Simulation summary

Compound & System & Theory & Remark & Lower bound on log₁₀(r_Si3N4/r_SiO2) at 150 °C & Lower bound on log₁₀(r_Si3N4/r_SiO2) at 250 °C & Lower bound on log₁₀(r_Si3N4/r_SiO2) at 350 °C & Upper limit of the base-10 logarithm of the uptake rate on Si3N4 relative to SiO2 at 150 °C & Upper limit of the base-10 logarithm of the uptake rate on Si3N4 relative to SiO2 at 250 °C & Upper limit of the base-10 logarithm of the uptake rate on Si3N4 relative to SiO2 at 350 °C \\
\hline
a-Si3N4 (4.3 NH2/nm², 4.3 NH/nm²) vs. a-SiO2 (4.1 OH/nm²) & initial uptake of tricarbonyl(1,3-cyclohexadiene)ruthenium with no inhibitor, precursor pressure of 10 Pa & transition-state theory on optB88-vdW//r²SCAN+rVV10 (no better than guessing on published processes) & r2SCAN+rVV10 missed its lab check on sticking probabilities; first steps on ideal surfaces, not a film's selectivity; one patch of a glass that a learned potential made; the limits are for a further step that takes 1 s or no time; the slab has a lower form; this approach missed its lab check on selectivity; uptake on SiO2 may be too low & -11.7 & -9.3 & -7.6 & -3.2 & -0.8 & -0.7 \\